Ir1 La1 Si1 (P6$_3$/mmc) by r2SCAN → principal component of the electric field gradient at the iridium site 21.9 ×10²¹ V/m², EFG asymmetry parameter η at the Ir site 0.00
cubic PbS(100)/orthorhombic As$_2$O$_5$(100) by r2SCAN+rVV10 with HSE06 band edges (remark: this method missed its lab check) → conduction band offset ΔE$_c$ (positive if lower in As$_2$O$_5$) -0.36 eV